DFT results

Task: estimate the r2SCAN+rVV10 result for monoclinic ZrO2, space group P21/c, doped with neodymium (6.25% of cation sites) and containing 1.56% compensating oxygen vacancies (epitaxially strained to the (111) plane of the polar phase at +2% biaxial strain, in its own lowest-energy orientation, single Zr30Nd2O63 SQS).
Answer: Bader charge of Nd (average) 2.19 e, Bader charge of Zr (average) 2.67 e and Bader charge of O (average) -1.34 e